orthorhombic Sc3CoSb2 (space group Pnma, orthorhombic) was studied in r2SCAN meta-GGA, where its magnetic moment equals 0.00 μB per atom.

Within r2SCAN meta-GGA, cubic LaCeSn6 (space group Fm-3m, cubic) is found to have a magnetic moment of 0.14 μB per atom.

Within r2SCAN meta-GGA, tetragonal DyPaO4 (space group I4_1/amd, tetragonal) (remark: 4f moments left out) is found to have a magnetic moment of 0.00 μB per atom.

triclinic Ag7BeZnIn23As16Se16 (space group P1, triclinic) was studied in HSEsol, where its magnetic moment equals 0.00 μB per atom.

Within r2SCAN+U, CaPbFeGaO5 (space group P212121) is found to have a magnetic moment of 0.00 μB per atom.

hexagonal NdCo4B (space group P6/mmm, hexagonal) was studied in r2SCAN meta-GGA (remark: 4f moments left out; the magnetic order is undecided), where its magnetic moment equals 0.73 μB per atom. Experiment gives it a saturation moment per atom of 0.98 μB.

hexagonal Ca3Sc2Sn3 (space group P6_3/mcm, hexagonal) was studied in r2SCAN meta-GGA, where its magnetic moment equals 0.03 μB per atom.

Within r2SCAN meta-GGA, trigonal Sc6Ta3C8Br (space group P-3m1, trigonal) is found to have a magnetic moment of 0.00 μB per atom.